Compound & Space group & System & Method & Remark & Result \\
\hline
tetragonal La$_4$P$_3$Se & I4/mmm & - & vdW-DF & - & density of states within about 0.2 eV of the Fermi level 0.274 states/eV per atom \\
monoclinic Y$_4$AsP$_2$Se & P2/m & -0.75% isotropic strain within the (001) plane & r2SCAN & - & density of states within about 0.2 eV of the Fermi level 0.206 states/eV per atom; energy relative to the unstrained cell 1.376 meV/atom; mean in-plane stress, positive in tension -1.260 GPa \\
tetragonal VRu$_2$Zn & P4/mmm & - & LDA & - & density of states within about 0.2 eV of the Fermi level 0.699 states/eV per atom; mean Fermi velocity 3.455 10⁵ m/s \\
ScZrGe4 & F-43m & - & PBEsol & - & density of states within about 0.2 eV of the Fermi level 0.865 states/eV per atom; Drude plasma energy (mean over directions) 4.160 eV; resistivity times mean free path, ρλ (mean over directions) 12.41 10⁻¹⁶ Ω m² \\
trigonal Pt$_2$Al$_3$ & P$\bar{3}$m1 & - & optB88-vdW & - & density of states within about 0.2 eV of the Fermi level 0.177 states/eV per atom \\
tetragonal Mn$_2$FeGa & P4/mmm & - & r2SCAN & doubtful: it relaxed to a cell whose proportions differ from the given one's by over 8% & density of states within about 0.2 eV of the Fermi level 0.518 states/eV per atom; mean Fermi velocity 3.019 10⁵ m/s; spin polarisation near the Fermi level -60.95 %; shear modulus (Hill average) 74.16 GPa; Young's modulus (Hill average) 186.5 GPa; elastic constant C11 187.5 GPa \\
orthorhombic WTi$_3$CN & Amm2 & - & vdW-DF & - & density of states within about 0.2 eV of the Fermi level 0.559 states/eV per atom \\
tetragonal Co$_2$PtPdSi$_2$ & P4mm & ε_[110] = +1.5%, uniaxial & SCAN & - & density of states within about 0.2 eV of the Fermi level 0.661 states/eV per atom \\
Zr2SSeTe2 & P3m1 & -0.5% uniaxial strain along [11-20] & rVV10 & - & density of states within about 0.2 eV of the Fermi level 0.245 states/eV per atom; energy relative to the unstrained cell 0.176 meV/atom; uniaxial stress, positive in tension -0.386 GPa \\
tetragonal NbRuPtAl & I$\bar{4}$m2 & - & PBEsol & - & density of states within about 0.2 eV of the Fermi level 0.389 states/eV per atom; mean Fermi velocity 3.179 10⁵ m/s; shear modulus (Hill average) 69.33 GPa; Young's modulus (Hill average) 189.6 GPa; elastic constant C11 284.0 GPa; elastic constant C12 233.1 GPa \\
ZnGa3Si4 & Imm2 & on the lattice of ZnGa3Al4 & HSE06 & - & density of states within about 0.2 eV of the Fermi level 0.354 states/eV per atom \\
Zr6ZnSn & Pm-3 & - & HSE06 & - & density of states within about 0.2 eV of the Fermi level 0.772 states/eV per atom \\
cubic Cu$_3$Ga & Fm$\bar{3}$m & - & HSE06 & - & density of states within about 0.2 eV of the Fermi level 0.220 states/eV per atom; mean Fermi velocity 14.42 10⁵ m/s \\
orthorhombic MoGa & Cmcm & - & LDA & - & density of states within about 0.2 eV of the Fermi level 0.847 states/eV per atom; mean Fermi velocity 3.460 10⁵ m/s \\
tetragonal Cu$_4$Bi & I4/m & - & HSE12 & - & density of states within about 0.2 eV of the Fermi level 0.215 states/eV per atom; elastic constant C11 110.5 GPa; elastic constant C12 65.94 GPa; elastic constant C13 83.65 GPa; elastic constant C33 97.19 GPa; elastic constant C44 27.51 GPa \\
Cu2NiPt & P4/mmm & - & r²SCAN-L & doubtful: the average over energy may be far from the value at the Fermi level itself, and can even change the other way & density of states within about 0.2 eV of the Fermi level 1.160 states/eV per atom \\
Ti2MoSi6 & C222 & on the lattice of W2MoSi6 & LDA & - & density of states within about 0.2 eV of the Fermi level 0.298 states/eV per atom \\
Sn3Ge2Si3 & P3m1 & at 2 GPa & LDA & - & density of states within about 0.2 eV of the Fermi level 0.186 states/eV per atom \\
tetragonal PdBr$_4$ & I4$_1$md & - & LDA & - & density of states within about 0.2 eV of the Fermi level 0.938 states/eV per atom \\
Sr2RuGa & R3m & - & PBEsol & - & density of states within about 0.2 eV of the Fermi level 0.836 states/eV per atom; shear modulus (Hill average) 9.21 GPa; Young's modulus (Hill average) 24.75 GPa; elastic constant C11 71.83 GPa; elastic constant C12 42.82 GPa; elastic constant C13 9.55 GPa \\
SbB3As4 & P-4m2 & - & HSE06 & - & density of states within about 0.2 eV of the Fermi level 0.154 states/eV per atom \\
cubic Pt$_3$Si & Pm$\bar{3}$m & - & SCAN & - & density of states within about 0.2 eV of the Fermi level 0.342 states/eV per atom; mean Fermi velocity 3.721 10⁵ m/s \\
BaZnCd3 & I4mm & on the lattice of BaZnIn3 & LDA & - & density of states within about 0.2 eV of the Fermi level 0.706 states/eV per atom \\
hexagonal WRu$_5$ & P$\bar{6}$2m & - & r²SCAN+rVV10 & - & density of states within about 0.2 eV of the Fermi level 0.733 states/eV per atom \\
monoclinic La$_2$Y$_2$PSbBi$_2$ & P2/m & (100) plane strained biaxially by +2.4%, remaining dimensions unchanged & optB88-vdW & - & density of states within about 0.2 eV of the Fermi level 0.146 states/eV per atom \\
tetragonal LaCuAu$_2$ & I4/mmm & - & mBEEF & - & density of states within about 0.2 eV of the Fermi level 0.403 states/eV per atom; mean Fermi velocity 6.841 10⁵ m/s \\
trigonal Au$_2$CrO$_2$ & P$\bar{3}$m1 & lattice fixed to that of Ag$_2$CrO$_2$ & r²SCAN+rVV10 & doubtful & density of states within about 0.2 eV of the Fermi level 0.351 states/eV per atom \\
MoIr3 & P63/mmc & +2.4% biaxial strain in the (11-20) plane & HSE06 & - & density of states within about 0.2 eV of the Fermi level 0.445 states/eV per atom; energy relative to the unstrained cell 39.73 meV/atom; mean in-plane stress, positive in tension 17.88 GPa \\
orthorhombic Ba$_2$Mn$_2$FeCoP$_4$ & C222 & pressurized to 9 GPa & PBEsol & - & density of states within about 0.2 eV of the Fermi level 0.626 states/eV per atom \\
orthorhombic TiW$_2$RuN$_2$ & Imm2 & - & MS-PBEl & - & density of states within about 0.2 eV of the Fermi level 0.380 states/eV per atom \\
tetragonal Sc$_3$TiRh$_2$ & P4mm & - & PBEsol & - & density of states within about 0.2 eV of the Fermi level 1.467 states/eV per atom; shear modulus (Hill average) 30.12 GPa; Young's modulus (Hill average) 81.94 GPa; elastic constant C11 142.1 GPa; elastic constant C12 92.49 GPa; elastic constant C13 81.52 GPa \\
hexagonal TiTa$_3$N$_4$ & P$\bar{6}$m2 & - & HSEsol & - & density of states within about 0.2 eV of the Fermi level 0.314 states/eV per atom \\